DFT (PBEsol) predicts that Mn₂ZnCuIn₈ intermetallic [P422] has a mean density of states in a window of roughly ±0.4 eV centred on EF of 0.570 states/eV per atom, a spin polarization around the Fermi energy of -1.44 % and a highest spin magnetic moment among all atomic sites of 3.164 μB.
RPBE gives CNZr₂ [P4/mmm] (P4/mmm configuration, 67% heteroatomic pairs) a mean density of states in a window of roughly ±0.4 eV centred on EF of 0.252 states/eV per atom.
SCAN predicts that L12 Fe₃Pd [Pm3̄m] (ferromagnetic configuration) has a mean density of states in a window of roughly ±0.4 eV centred on EF of 0.893 states/eV per atom, a spin polarization around the Fermi energy of -72.47 % and a highest spin magnetic moment among all atomic sites of 3.017 μB.
DFT (LDA) predicts that TaPt3S6Te2 [P-6m2] has a mean density of states in a window of roughly ±0.4 eV centred on EF of 0.613 states/eV per atom.
DFT (PBEsol) gives Ba₂NbO₁₂Sc₄Zr [Pm] (remark: doubtful) a mean density of states in a window of roughly ±0.4 eV centred on EF of 0.141 states/eV per atom.
DFT (PBEsol) predicts that Fe₃Li₃O₈Te [R3̄m] (+0.8% [0001] uniaxial strain) (remark: doubtful) has a mean density of states in a window of roughly ±0.4 eV centred on EF of 0.397 states/eV per atom and a spin polarization around the Fermi energy of -86.44 %.
DFT (LDA) gives chromium tin oxide (Cr₃SnO₈) [C2/m] (+1.5% isotropic strain within the (001) plane) a mean density of states in a window of roughly ±0.4 eV centred on EF of 0.341 states/eV per atom, a highest spin magnetic moment among all atomic sites of 1.976 μB, an elastic strain energy of 3.751 meV per atom and a mean in-plane stress σ∥ (positive = tensile) of 4.372 GPa.
DFT (PBE) gives ZrTa2Mo3C6 [P2/m] (+1.6% biaxial strain in the (001) plane) a mean density of states in a window of roughly ±0.4 eV centred on EF of 0.428 states/eV per atom.
DFT (LDA) predicts that Mn₂FePdNi₁₂ intermetallic [Pmmm] has a mean density of states in a window of roughly ±0.4 eV centred on EF of 1.217 states/eV per atom, a spin polarization around the Fermi energy of -19.04 % and a highest spin magnetic moment among all atomic sites of 2.900 μB.
WC predicts that niobium molybdenum vanadium sulfide (NbMoV₂S₈) [Pmmm] has a mean density of states in a window of roughly ±0.4 eV centred on EF of 0.735 states/eV per atom and a spin polarization around the Fermi energy of 5.41 %.
DFT (r2SCAN) gives tungsten niobium chromium nitride (W₂NbCrN₄) [P3m1] (-1% isotropic strain within the (0001) plane) a mean density of states in a window of roughly ±0.4 eV centred on EF of 0.450 states/eV per atom, an elastic strain energy of 4.668 meV per atom and a mean in-plane stress σ∥ (positive = tensile) of -7.848 GPa.
vdW-DF predicts that cobalt nickel silicide (CoNi₃Si₈) [Cmmm] (+1.5% [001] uniaxial strain) has a mean density of states in a window of roughly ±0.4 eV centred on EF of 0.216 states/eV per atom.